First-principles data

According to r2SCAN, Ti₃Sn₁₁O₇ (C2/m, #12) has a ΔH_f of -1.4 eV atom⁻¹.